Q: What does r2SCAN give for Se substituting for Al in 2H-CuAlO2 in P63/mmc (1 in 8)?
A: The substitution energy is 11.09 eV.

Task: estimate the r2SCAN+rVV10 result for Al at the Sn position (site 1 of 2) in HfPt2S10Sn2 in P3m1, no. 156 (1 of 6 replaced).
Answer: substitution energy -0.87 eV

Task: estimate the PBEsol result for Co at the Cr position in Cr4Fe5 in I4/mmm, no. 139 (1 of 12 replaced) (remark: doubtful: the cells may be in different spin or electronic states, so their differences needn't come from the stated change).
Answer: substitution energy 0.11 eV

Q: What does r2SCAN+D4 give for Sb substituting for Te (site 1 of 2) in Cd4HgS3Te2 in Cm (1 in 6)?
A: The substitution energy is 1.57 eV.

Task: estimate the BEEF-vdW result for As at the Sn position (site 2 of 2) in Si3Sn in P-4m2, no. 115 (1 of 6 replaced).
Answer: substitution energy 0.18 eV

Task: estimate the rMS-RPBEl result for Zr at the Sc position in CaScZn4 in F-43m, no. 216 (1 of 4 replaced).
Answer: substitution energy 0.63 eV

Q: What does OFR2 give for Sb at the Ge position in Ge4TaZr5 in P4/m, no. 83 (1 of 12 replaced) (remark: doubtful: it includes the strain energy of another functional's geometry)?
A: The substitution energy is 0.67 eV.

Task: estimate the LDA result for Pd at the Si position in chalcopyrite As2CdSi (1 of 8 replaced) (remark: doubtful: it includes the strain energy of another functional's geometry).
Answer: substitution energy 1.38 eV

Task: estimate the r2SCAN result for Pb substituting for Sn (site 2 of 3) in Ca2RhIr3Sn4 in C222 (1 in 12).
Answer: substitution energy 0.98 eV

Q: What does MACE-MPA-0 (machine-learned potential) give for Cd substituting for Al (site 5 of 5) in Ag3Al5 in P4mm (1 in 20)?
A: The substitution energy is 0.32 eV.

Task: estimate the PBEsol result for Se at the O position (site 3 of 3) in AlO4W in C2/m, no. 12 (1 of 24 replaced).
Answer: substitution energy 7.41 eV

Task: estimate the optB88-vdW result for Cu at the Zn position (site 1 of 2) in HgS3Zn2 in R3m, no. 160 (1 of 8 replaced) (remark: doubtful: it includes the strain energy of another functional's geometry).
Answer: substitution energy 1.76 eV